Calculated properties

compound; symmetry; functional; r2SCAN electron-phonon resistivity at 300 K in the lowest-resistivity direction, including any SOC correction [uOhm cm]
Sc2TiB4N; R-3m; r²SCAN; 10.83